At the LAK on r2SCAN geometries level, an In atom (with a share of the trapped electrons; neighbours O at 2.13, 2.19 and 2.25 Å; nearest metal Ga at 2.88 Å; 2.83 Å from the defect) at interstitial H (charge -1; as a hydroxyl; nearest metals Ga at 2.4 Å, Ga at 2.4 Å, In at 2.8 Å, Ga at 2.9 Å and Ga at 3.0 Å) in a-In–Ga–Zn–O with cation ratio In:Ga:Zn = 1:2:1 (remark: such values missed their lab check, which had only other elements; a learned potential made the glass; it may ionize in a larger cell; metals trap two of the electrons, and in HSE06 such forms are almost never as stable as charge +1; includes a lasting rearrangement of the glass) shows a ¹¹⁵In quadrupolar coupling constant C_Q of -378 MHz and an asymmetry η_Q of the quadrupole coupling tensor of 0.17.
At the r2SCAN level, an In atom (bonded to 6 O; 3.73 Å from the defect) at an O vacancy holding one H (charge -1; as H on metal; the missing O was bonded to 1 In, 1 Ga and 1 Zn; nearest metals Ga at 1.5 Å, Zn at 1.9 Å, In at 2.0 Å, Zn at 3.4 Å and Zn at 3.7 Å) in a-In–Ga–Zn–O with cation ratio In:Ga:Zn = 2:1:2 (remark: such values missed their lab check, which had only other elements; a learned potential made the glass; it may ionize in a larger cell; metals trap two of the electrons, and in HSE06 such forms are almost never as stable as charge +1) shows a ¹¹⁵In quadrupolar coupling constant C_Q of 180 MHz and an asymmetry η_Q of the quadrupole coupling tensor of 0.73.
At the r2SCAN level, an In atom (bonded to 6 O; 3.89 Å from the defect) at an O vacancy holding two H (charge 0; as two H on metals; the missing O was bonded to 2 In and 1 Zn; nearest metals Zn at 2.0 Å, In at 2.2 Å, In at 2.5 Å, Zn at 2.7 Å and In at 3.5 Å) in a-In-Zn-O (cation ratio In:Zn = 5:1) (remark: such values missed their lab check, which had only other elements; a learned potential made the glass; includes a lasting rearrangement of the glass) shows a ¹¹⁵In quadrupolar coupling constant C_Q of -193 MHz and an asymmetry η_Q of the quadrupole coupling tensor of 0.86.
According to LAK on r2SCAN geometries, an In atom (bonded to 5 O; to 6 O without the defect; 3.44 Å from the defect) at an O vacancy with one H 3.4 Å away (charge -1; as H on metal; the missing O was bonded to 3 In and 1 Ga; the metals nearest to the vacant site are In at 1.5 Å, In at 2.0 Å, Ga at 2.2 Å, In at 3.3 Å and Ga at 3.6 Å) in amorphous In-Ga oxide (In:Ga = 1:1) (remark: such values missed their lab check, which had only other elements; a learned potential made the glass; metals trap two of the electrons, and in HSE06 such forms are almost never as stable as charge +1) has a ¹¹⁵In quadrupolar coupling constant C_Q of 310 MHz.
According to HSE06 on r2SCAN geometries, an In atom (bonded to 5 O; 3.96 Å from the defect) at interstitial H (charge -1; as a hydroxyl; nearest metals In at 2.3 Å, Ga at 2.5 Å, Ga at 2.6 Å, Ga at 2.7 Å and Zn at 3.0 Å) in a-In–Ga–Zn–O with cation ratio In:Ga:Zn = 2:3:1 (remark: such values missed their lab check, which had only other elements; a learned potential made the glass; metals trap two of the electrons, and in HSE06 such forms are almost never as stable as charge +1; includes a lasting rearrangement of the glass) has a ¹¹⁵In quadrupolar coupling constant C_Q of -257 MHz.
According to HSE06 on r2SCAN geometries, an In atom (bonded to 5 O; 2.77 Å from the defect) at an O vacancy with one H 4.0 Å away (charge +1; as H on metal; the missing O was bonded to 1 In and 2 Zn; the metals nearest to the vacant site are Zn at 1.8 Å, In at 2.2 Å, Zn at 2.3 Å, In at 2.8 Å and Ga at 3.1 Å) in amorphous InGaZnO4 (cooled at 270 K/ps) (remark: such values missed their lab check, which had only other elements; a learned potential made the glass; includes a lasting rearrangement of the glass) has a ¹¹⁵In quadrupolar coupling constant C_Q of 258 MHz.
According to r2SCAN, an In atom (bonded to 6 O; 3.41 Å from the defect) at an O vacancy holding two H (charge 0; as two H on metals; the missing O was bonded to 3 In and 1 Zn; nearest metals In at 2.1 Å, In at 2.1 Å, Zn at 2.3 Å, In at 2.5 Å and Zn at 2.9 Å) in a-In–Ga–Zn–O with cation ratio In:Ga:Zn = 3:1:1 (remark: such values missed their lab check, which had only other elements; a learned potential made the glass) has a ¹¹⁵In quadrupolar coupling constant C_Q of -133 MHz and an asymmetry η_Q of the quadrupole coupling tensor of 0.81.
According to HSE06 on r2SCAN geometries, an In atom (bonded to 4 O and 1 H; to 6 O without the defect; 2.01 Å from the defect) at an O vacancy with one H 4.4 Å away (charge +1; as H on metal; the missing O was bonded to 1 In and 2 Ga; the metals nearest to the vacant site are Ga at 2.1 Å, Ga at 2.5 Å, In at 2.7 Å, In at 3.1 Å and Ga at 3.2 Å) in a-In-Ga-O (cation ratio In:Ga = 2:1) (remark: such values missed their lab check, which had only other elements; a learned potential made the glass; the sign means little, as η is near 1) has a ¹¹⁵In quadrupolar coupling constant C_Q of 284 MHz.
At the LAK on r2SCAN geometries level, an In atom (neighbours O at 2.14, 2.14, 2.15, 2.40 and 2.49 Å; H at 1.80 Å; nearest metal In at 3.16 Å; 1.8 Å from the defect) at an O vacancy holding one H (charge +1; as H on metal; the missing O was bonded to 3 In; nearest metals In at 2.0 Å, In at 2.5 Å, In at 3.2 Å, In at 3.3 Å and Ga at 3.5 Å) in amorphous In-Ga-Zn oxide (In:Ga:Zn = 3:2:1) (remark: such values missed their lab check, which had only other elements; a learned potential made the glass) shows a ¹¹⁵In quadrupolar coupling constant C_Q of -320 MHz and an asymmetry η_Q of the quadrupole coupling tensor of 0.28.
According to r2SCAN, an In atom (bonded to 4 O at 2.04 to 2.16 Å) in a-In-Ga-O (cation ratio In:Ga = 1:2) (defect-free, quenched sample 4) (remark: such values missed their lab check, which had only other elements; a learned potential made the glass) has a ¹¹⁵In quadrupolar coupling constant C_Q of -209 MHz and an asymmetry η_Q of the quadrupole coupling tensor of 0.36.
At the r2SCAN level, an In atom (bonded to 4 O; to 5 O without the defect; 2.71 Å from the defect) at an O vacancy (charge +2; the missing O was bonded to 3 In and 1 Zn; nearest metals In at 2.3 Å, In at 2.4 Å, In at 2.7 Å, Zn at 2.8 Å and Zn at 3.2 Å) in a-In-Zn-O (cation ratio In:Zn = 1:5) (remark: such values missed their lab check, which had only other elements; a learned potential made the glass) shows a ¹¹⁵In quadrupolar coupling constant C_Q of 211 MHz and an asymmetry η_Q of the quadrupole coupling tensor of 0.76.
According to HSE06 on r2SCAN geometries, an In atom (with a share of the trapped electrons; neighbours O at 2.12, 2.13, 2.24 and 2.57 Å; nearest metal In at 2.86 Å; 1.87 Å from the defect) at an O vacancy (charge 0; the missing O was bonded to 4 In; nearest metals In at 1.9 Å, In at 2.1 Å, In at 2.3 Å, In at 2.8 Å and In at 3.9 Å) in In2O3 (amorphous) (remark: such values missed their lab check, which had only other elements; a learned potential made the glass; the structure isn't a minimum in HSE06; it may ionize in a larger cell) has a ¹¹⁵In quadrupolar coupling constant C_Q of -287 MHz and an asymmetry η_Q of the quadrupole coupling tensor of 0.25.